Within r²SCAN, hexagonal UCuSn (P63/mmc) is found to have a bulk modulus of 77 GPa. Within r²SCAN, rock-salt sodium fluoride (Fm-3m) is found to have a bulk modulus of 54 GPa. Measurements on it find a bulk modulus of 48.3 GPa (rock salt, single crystal, 298 K, adiabatic, from single-crystal elastic constants, ultrasonic pulse). Within r²SCAN+rVV10, monoclinic C16H12N4O4Zn (C2/c) is found to have a bulk modulus of 26 GPa. Within r²SCAN, rhombohedral Sr6Bi2Al12O27 (R3) is found to have a bulk modulus of 90 GPa. VMo3 (Immm) was studied in r²SCAN, where its bulk modulus equals 256 GPa. Within r²SCAN, Mg8IrGa2 (C2/m) is found to have a bulk modulus of 54 GPa. hexagonal Sc3Ir2Ga3 (P-62m) was studied in r²SCAN, where its bulk modulus equals 106 GPa. Within r²SCAN, hexagonal Ti4SnON2 (P-6m2) is found to have a bulk modulus of 191 GPa.